intermetallic CaIrGa₄ in Pmma by r2SCAN → unscreened intraband plasma energy 3.79 eV, minimum Drude plasma frequency over polarization directions 3.26 eV, lowest plasmon excitation energy 14.54 eV, solar absorptance α_s (opaque) 46 %, luminous transmittance of a 10 nm thick film 14 %, hyperbolic spectral bandwidth Δ(ħω) 0.00 eV
intermetallic LaMgRhSn₂ in P4/nmm by r2SCAN → unscreened intraband plasma energy 4.05 eV, minimum Drude plasma frequency over polarization directions 2.30 eV, lowest plasmon excitation energy 12.65 eV, LSPR quality factor −ε′/ε″ (λ = 633 nm) 0.04, solar absorptance α_s (opaque) 47 %, luminous transmittance of a 10 nm thick film 29 %
intermetallic EuPdTl₂ in Cmcm by r2SCAN → unscreened intraband plasma energy 4.21 eV, minimum Drude plasma frequency over polarization directions 4.10 eV, lowest plasmon excitation energy 10.53 eV, LSPR quality factor −ε′/ε″ (λ = 633 nm) 0.15, solar absorptance α_s (opaque) 37 %, luminous transmittance of a 10 nm thick film 25 %
cubic perovskite BaRuO3 in Pm-3m by r2SCAN → unscreened intraband plasma energy 4.17 eV, lowest plasmon excitation energy 1.60 eV, width of the transparent region above the plasmon frequency 0.32 eV, solar absorptance α_s (opaque) 58 %, luminous transmittance of a 10 nm thick film 80 %, mean interband ε″ (800–2500 nm) 1.2
NbMn4Rh in F-43m by r2SCAN → unscreened intraband plasma energy 1.85 eV, lowest plasmon excitation energy 10.12 eV, solar absorptance α_s (opaque) 39 %, luminous transmittance of a 10 nm thick film 16 %, mean interband ε″ (800–2500 nm) 51
intermetallic ScPt₂Ga in Cmcm by r2SCAN → unscreened intraband plasma energy 4.24 eV, minimum Drude plasma frequency over polarization directions 3.31 eV, lowest plasmon excitation energy 13.50 eV, solar absorptance α_s (opaque) 46 %, luminous transmittance of a 10 nm thick film 26 %, hyperbolic spectral bandwidth Δ(ħω) 0.00 eV
palladium zinc antimonide (Pd₆Zn₅Sb) in Cmmm by r2SCAN → unscreened intraband plasma energy 5.28 eV, minimum Drude plasma frequency over polarization directions 4.84 eV, lowest plasmon excitation energy 11.95 eV, LSPR quality factor −ε′/ε″ (λ = 633 nm) 0.79, solar absorptance α_s (opaque) 34 %, luminous transmittance of a 10 nm thick film 42 %
intermetallic CaMg₆Ag₆ in Immm by r2SCAN → unscreened intraband plasma energy 5.84 eV, minimum Drude plasma frequency over polarization directions 5.51 eV, lowest plasmon excitation energy 9.11 eV, LSPR quality factor −ε′/ε″ (λ = 633 nm) 3.1, solar absorptance α_s (opaque) 15 %, luminous transmittance of a 10 nm thick film 43 %
SrNiPdSi2 in I-4m2 by r2SCAN → unscreened intraband plasma energy 5.36 eV, minimum Drude plasma frequency over polarization directions 5.30 eV, lowest plasmon excitation energy 14.48 eV, LSPR quality factor −ε′/ε″ (λ = 633 nm) 0.33, solar absorptance α_s (opaque) 40 %, luminous transmittance of a 10 nm thick film 46 %
MnTeS in P3m1 by r2SCAN+rVV10 → unscreened intraband plasma energy 3.38 eV, minimum Drude plasma frequency over polarization directions 2.90 eV, lowest plasmon excitation energy 6.89 eV, solar absorptance α_s (opaque) 54 %, luminous transmittance of a 10 nm thick film 29 %, hyperbolic spectral bandwidth Δ(ħω) 0.00 eV
intermetallic Y₃Ir₂Sn₃ in Cmcm by r2SCAN → unscreened intraband plasma energy 2.98 eV, minimum Drude plasma frequency over polarization directions 2.32 eV, lowest plasmon excitation energy 15.01 eV, solar absorptance α_s (opaque) 50 %, luminous transmittance of a 10 nm thick film 32 %, hyperbolic spectral bandwidth Δ(ħω) 0.00 eV
Y3Pt4Al7 in C2/m by r2SCAN → unscreened intraband plasma energy 3.66 eV, minimum Drude plasma frequency over polarization directions 2.40 eV, lowest plasmon excitation energy 15.93 eV, LSPR quality factor −ε′/ε″ (λ = 633 nm) 0.36, solar absorptance α_s (opaque) 37 %, luminous transmittance of a 10 nm thick film 26 %
Ni₂PTe₂ in P6₃/mmc by r2SCAN+rVV10 → unscreened intraband plasma energy 5.02 eV, minimum Drude plasma frequency over polarization directions 1.29 eV, lowest plasmon excitation energy 18.90 eV, LSPR quality factor −ε′/ε″ (λ = 633 nm) 0.05, solar absorptance α_s (opaque) 41 %, luminous transmittance of a 10 nm thick film 26 %
intermetallic Sr₃Au₈Sn₃ in Pnnm by r2SCAN → unscreened intraband plasma energy 3.06 eV, minimum Drude plasma frequency over polarization directions 2.07 eV, lowest plasmon excitation energy 11.29 eV, LSPR quality factor −ε′/ε″ (λ = 633 nm) 0.34, solar absorptance α_s (opaque) 38 %, luminous transmittance of a 10 nm thick film 26 %
intermetallic ScAuGa₅ in P4/mmm by r2SCAN → unscreened intraband plasma energy 6.01 eV, minimum Drude plasma frequency over polarization directions 4.48 eV, lowest plasmon excitation energy 14.15 eV, LSPR quality factor −ε′/ε″ (λ = 633 nm) 0.32, solar absorptance α_s (opaque) 30 %, luminous transmittance of a 10 nm thick film 16 %
intermetallic Ca₃MgGa in Pm3̄m by r2SCAN → unscreened intraband plasma energy 3.22 eV, lowest plasmon excitation energy 10.34 eV, LSPR quality factor −ε′/ε″ (λ = 633 nm) 1.0, solar absorptance α_s (opaque) 37 %, luminous transmittance of a 10 nm thick film 51 %, mean interband ε″ (800–2500 nm) 34
9R sodium by r2SCAN → unscreened intraband plasma energy 6.10 eV, lowest plasmon excitation energy 5.97 eV, LSPR quality factor −ε′/ε″ (λ = 633 nm) 14, solar absorptance α_s (opaque) 4 %, luminous transmittance of a 10 nm thick film 81 %, hyperbolic spectral bandwidth Δ(ħω) 0.00 eV; vs experimental value: Na (Im-3m): plasma energy = 5.91 eV (from optical plasma edge, core polarisation neglected)
intermetallic LaIr₂Ga₅ in Immm by r2SCAN → unscreened intraband plasma energy 4.72 eV, minimum Drude plasma frequency over polarization directions 4.03 eV, lowest plasmon excitation energy 14.36 eV, LSPR quality factor −ε′/ε″ (λ = 633 nm) 0.07, solar absorptance α_s (opaque) 42 %, luminous transmittance of a 10 nm thick film 27 %
Heusler Pd₂TiAl by r2SCAN → unscreened intraband plasma energy 4.18 eV, lowest plasmon excitation energy 13.04 eV, solar absorptance α_s (opaque) 46 %, luminous transmittance of a 10 nm thick film 28 %, mean interband ε″ (800–2500 nm) 31
intermetallic In₆GaSn in P1̄ by r2SCAN → unscreened intraband plasma energy 8.87 eV, minimum Drude plasma frequency over polarization directions 8.35 eV, lowest plasmon excitation energy 11.66 eV, LSPR quality factor −ε′/ε″ (λ = 633 nm) 1.3, solar absorptance α_s (opaque) 14 %, luminous transmittance of a 10 nm thick film 12 %
MgIn5Se8 in F-43m by r2SCAN+rVV10 → unscreened intraband plasma energy 2.75 eV, lowest plasmon excitation energy 1.06 eV, width of the transparent region above the plasmon frequency 1.32 eV, solar absorptance α_s (opaque) 72 %, luminous transmittance of a 10 nm thick film 80 %, mean interband ε″ (800–2500 nm) 0.91
Y₃Mg₂RhIr₂Zn in Amm2 by r2SCAN → unscreened intraband plasma energy 3.50 eV, minimum Drude plasma frequency over polarization directions 3.18 eV, lowest plasmon excitation energy 13.62 eV, LSPR quality factor −ε′/ε″ (λ = 633 nm) 0.13, solar absorptance α_s (opaque) 40 %, luminous transmittance of a 10 nm thick film 22 %
calcium iridium palladium germanide (CaIrPdGe₂) in I4̄m2 by r2SCAN → unscreened intraband plasma energy 4.25 eV, minimum Drude plasma frequency over polarization directions 4.08 eV, lowest plasmon excitation energy 15.20 eV, LSPR quality factor −ε′/ε″ (λ = 633 nm) 0.28, solar absorptance α_s (opaque) 43 %, luminous transmittance of a 10 nm thick film 36 %
Zr2RuGe2 in C2/m by r2SCAN → unscreened intraband plasma energy 2.61 eV, minimum Drude plasma frequency over polarization directions 2.40 eV, lowest plasmon excitation energy 18.78 eV, solar absorptance α_s (opaque) 48 %, luminous transmittance of a 10 nm thick film 23 %, hyperbolic spectral bandwidth Δ(ħω) 0.00 eV
gold indium antimonide (Au₄In₃Sb₃) in P3m1 by r2SCAN → unscreened intraband plasma energy 4.50 eV, minimum Drude plasma frequency over polarization directions 4.24 eV, lowest plasmon excitation energy 12.03 eV, LSPR quality factor −ε′/ε″ (λ = 633 nm) 0.67, solar absorptance α_s (opaque) 27 %, luminous transmittance of a 10 nm thick film 18 %
strontium gallium aluminum germanide (Sr₃GaAlGe₂) in Imm2 by r2SCAN → unscreened intraband plasma energy 2.37 eV, minimum Drude plasma frequency over polarization directions 0.83 eV, lowest plasmon excitation energy 0.69 eV, interband threshold energy E_ib 0.72 eV, width of the transparent region above the plasmon frequency 0.03 eV, solar absorptance α_s (opaque) 58 %
intermetallic Ti₂Rh₃Al in P3̄m1 by r2SCAN → unscreened intraband plasma energy 2.43 eV, lowest plasmon excitation energy 13.80 eV, solar absorptance α_s (opaque) 47 %, luminous transmittance of a 10 nm thick film 27 %, hyperbolic spectral bandwidth Δ(ħω) 0.00 eV, mean interband ε″ (800–2500 nm) 32
intermetallic Y₂NiAg in P2₁/m by r2SCAN → unscreened intraband plasma energy 3.69 eV, minimum Drude plasma frequency over polarization directions 2.90 eV, lowest plasmon excitation energy 11.86 eV, LSPR quality factor −ε′/ε″ (λ = 633 nm) 0.33, solar absorptance α_s (opaque) 38 %, luminous transmittance of a 10 nm thick film 30 %
manganese platinum arsenide (MnPt₅As) in P4/mmm by r2SCAN → unscreened intraband plasma energy 4.92 eV, minimum Drude plasma frequency over polarization directions 4.82 eV, lowest plasmon excitation energy 22.39 eV, LSPR quality factor −ε′/ε″ (λ = 633 nm) 0.12, solar absorptance α_s (opaque) 38 %, luminous transmittance of a 10 nm thick film 15 %
intermetallic TiRhIr in P6₃/mmc by r2SCAN → unscreened intraband plasma energy 4.23 eV, minimum Drude plasma frequency over polarization directions 3.57 eV, lowest plasmon excitation energy 10.44 eV, solar absorptance α_s (opaque) 41 %, luminous transmittance of a 10 nm thick film 10 %, hyperbolic spectral bandwidth Δ(ħω) 0.05 eV
WCo7 in Fm-3m by r2SCAN → unscreened intraband plasma energy 4.33 eV, lowest plasmon excitation energy 12.10 eV, LSPR quality factor −ε′/ε″ (λ = 633 nm) 0.13, solar absorptance α_s (opaque) 33 %, luminous transmittance of a 10 nm thick film 10 %, mean interband ε″ (800–2500 nm) 58
scandium palladium germanide (Sc₂Pd₃Ge₂) in C2/m by r2SCAN → unscreened intraband plasma energy 3.02 eV, minimum Drude plasma frequency over polarization directions 2.63 eV, lowest plasmon excitation energy 14.01 eV, solar absorptance α_s (opaque) 44 %, luminous transmittance of a 10 nm thick film 24 %, hyperbolic spectral bandwidth Δ(ħω) 0.00 eV